DFT results

amorphous Sb34Se66 by r2SCAN+rVV10 -> dielectric constant (electronic part) 10.0, static dielectric constant 23.5